Computed values

Calculations on the Zr_Si-S_O associate in alpha-quartz SiO2 (charge +1, spin 1/2, about C1 symmetry, nucleus: Zr with 5 O at 1.90 to 2.57 Å and 1 S at 2.75 Å, part of the defect, 2.75 Å from the atom with the most spin) with DD-PBE0 on HSE06 geometries (remark: the isotropic part lacks core polarization) yield an axial ⁹¹Zr hyperfine coupling b (A∥ = a + 2b) of 0.38 MHz.
With HSE06, we obtain for C on O's site next to Ca on Zr's site in monoclinic ZrO2 (P21/c) (charge -1, spin 1/2, on the O site with 3 Zr at a mean 2.09 Å, about C1 symmetry, nucleus: Zr with 6 O at 2.05 to 2.31 Å and 1 C at 2.25 Å, 2.25 Å from the atom with the most spin) (remark: the isotropic part lacks core polarization) an axial ⁹¹Zr hyperfine coupling b (A∥ = a + 2b) of -1.62 MHz.
Calculations on the point defect Pt_Hf in hafnium zirconium oxide HfZrO4 (Pc, monoclinic) (polar orthorhombic phase, Hf and Zr in alternate (001) planes, charge +1, spin 1/2, about C1 symmetry, nucleus: Zr with 7 O at 2.01 to 2.38 Å, 2.38 Å from the atom with the most spin) with HSE06 (remark: hardly checked against measurements for such a metal; the isotropic part lacks core polarization) yield an axial ⁹¹Zr hyperfine coupling b (A∥ = a + 2b) of 0.29 MHz.
Calculations on the Zr_Ga-Fe_Ga associate in beta-Ga2O3 (charge +1, spin 5/2, on the Ga site with 6 O at a mean 2.00 Å and the Ga site with 6 O at a mean 2.00 Å, about C1 symmetry, nucleus: Zr with 6 O at 2.01 to 2.17 Å, part of the defect, 3.13 Å from the atom with the most spin) with r2SCAN on HSE06 geometries (remark: hardly checked against measurements for such a metal; the isotropic part lacks core polarization; in a test radical the isotropic part was over 25% off the all-electron value) yield an axial ⁹¹Zr hyperfine coupling b (A∥ = a + 2b) of -0.23 MHz.
With HSE06, we obtain for the V_Zr-P_Si associate in zircon (ZrSiO4) (charge 0, spin 1/2, about C1 symmetry, nucleus: Zr with 8 O at 2.12 to 2.28 Å, 4.22 Å from the atom with the most spin) (remark: this charge is never the stable one; the isotropic part lacks core polarization) an axial ⁹¹Zr hyperfine coupling b (A∥ = a + 2b) of -0.15 MHz.